Simulation summary

We ran mBJ on orthorhombic aluminum lead tantalum oxide (AlPb₂TaO₆) [Pmm2] (on the lattice of ScPb2TaO6) (remark: doubtful) and found that its directional harmonic mean hole mass ⟨1/mh*⟩⁻¹ is 0.861 m_0.
We ran RPBE on L12 Fe₃Pd [Pm3̄m] and found that its net magnetization is 2.1 μB/atom.